{"formula": "CdHg5S2Te4", "sg": "P3m1", "xc": "LDA", "remark": "doubtful: it includes the strain energy of another functional's geometry", "formation energy per atom [eV/atom]": -0.2}
{"formula": "Sc2InAlN4", "sg": "P3m1", "xc": "PET-OMAD-S (machine-learned potential)", "lowest Γ-point phonon frequency excluding acoustic modes (imaginary reported as negative) [cm^-1]": 76.74, "average κL at 300 K [W m⁻¹ K⁻¹]": 34.14, "κ_lat ⊥ c at 300 K [W m⁻¹ K⁻¹]": 41.63, "lattice thermal conductivity parallel to c (300 K) [W m⁻¹ K⁻¹]": 19.16, "orientation-averaged phonon thermal conductivity at 300 K for isotopically pure material [W m⁻¹ K⁻¹]": 34.20}
{"formula": "Be₃HgS₃Se", "sg": "R3m, rhombohedral", "xc": "r²SCAN+D3(BJ)", "calculated band gap Eg [eV]": 1.6}
{"formula": "PdNiPt₈", "sg": "P4/m, tetragonal", "case": "+0.8% (001) biaxial strain", "xc": "CHGNet 0.3.0 (machine-learned potential)", "lowest Γ-point phonon frequency excluding acoustic modes (imaginary reported as negative) [cm^-1]": 50.34}
{"formula": "RbSbO2", "sg": "C2/c", "xc": "DD-RSH-CAM", "calculated band gap Eg [eV]": 4.5}
{"formula": "GeTe", "sg": "P3m1, trigonal", "xc": "optB86b-vdW", "density of states N(E) averaged over approximately EF ± 0.2 eV [states/eV per atom]": 0.148}
{"formula": "ZnFr₂F₅", "sg": "P4/mmm, tetragonal", "case": "uniaxial [110] strain of -1%", "xc": "r²SCAN+SOC", "remark": "doubtful: the average over energy may be far from the value at the Fermi level itself, and can even change the other way", "density of states N(E) averaged over approximately EF ± 0.2 eV [states/eV per atom]": 0.887}
{"formula": "Au₂InSb", "sg": "R3̄m, rhombohedral", "case": "uniaxial [11̄00] strain of +2.4%", "xc": "HSE", "mean atomic volume [Å3/atom]": 23}
{"formula": "Si", "sg": "Ia3̄, cubic", "case": "(111) in-plane biaxial strain of +1%, no out-of-plane cell relaxation", "xc": "GGA-PBEsol", "strain energy [meV/atom]": 2.422, "avg. in-plane stress (+ = tension) [GPa]": 2.124}
{"formula": "Ba₂PCl", "sg": "R3̄m, rhombohedral", "xc": "GGA-PBEsol", "lowest Γ-point phonon frequency excluding acoustic modes (imaginary reported as negative) [cm^-1]": 74.76}
{"formula": "InMgTlCl₆", "sg": "P312, trigonal", "xc": "r²SCAN", "mean atomic volume [Å3/atom]": 29}
{"formula": "In₄Cu₂SbPTe₄", "sg": "C222, orthorhombic", "xc": "PET-MAD-S 1.6 (machine-learned potential)", "G_Hill [GPa]": 20.90, "Hill-averaged Young's modulus [GPa]": 54.89, "VRH Poisson's ratio": 0.313, "longitudinal acoustic velocity (polycrystalline average) [km s⁻¹]": 3.661, "isotropic aggregate VS [km s⁻¹]": 1.909, "Debye temperature from elastic constants [K]": 204.3}